| Crystal | Case | Theory | Remark | (0/-1) charge transition level above the VBM of amorphous ZrO₂ [eV] |
|---|---|---|---|---|
| an O vacancy with added F near the interface of amorphous ZrO2 on amorphous Al2O3 | 0.1 Å into the amorphous Al2O3 from interface 1 | TASK | one site in one model; a metastable level in HSE06; the same calculation in HSE06 missed its lab check | 3.92 |